According to rev-vdW-DF2, CHCHCCHO/Ru(10-15) has an adsorbate net charge from Bader charge analysis of -1.13 e, a work function change upon adsorption at one adsorbate per 1.35 nm² of -0.28 eV and a highest harmonic wavenumber of the adsorbate of 2989 cm⁻¹.